| crystal | symmetry | method | formation enthalpy [eV/atom] |
|---|---|---|---|
| rhombohedral GaGeSi6 | R3, No. 146 | PET-OMat-S (machine-learned potential) | 0.18 |
| monoclinic lithium silver indium chloride (Li3AgIn2Cl6) | C2, No. 5 | PBEsol | -1.25 |
| Zn4S2SeTe | I-42m | LDA | -0.71 |
| rhombohedral copper nickel silicide (CuNiSi4) | R-3m, No. 166 | PBEsol | -0.16 |
| trigonal Cd3Hg3S2Se4 | P3m1, No. 156 | AM05 | -0.38 |
| orthorhombic Zr3Mo intermetallic | Immm, No. 71 | HSE06 | 0.02 |
| hexagonal Ba2CuZnGa2 intermetallic | P-6m2, No. 187 | optB88-vdW | -0.35 |
| tetragonal aluminium thiophosphate | I-4, No. 82 | MACE-MPA-0 (machine-learned potential) | -0.56 |
| trigonal rubidium cadmium indium iodide (RbCdInI6) | P312, No. 149 | PBEsol | -0.92 |
| trigonal scandium zirconium nitride (Sc2Zr3N4) | P-3m1, No. 164 | PBEsol | -1.81 |
| Ti2Co | I4/mmm | r²SCAN | -0.28 |
| YRuRhAs2 | I-4m2 | HSE06 | -0.99 |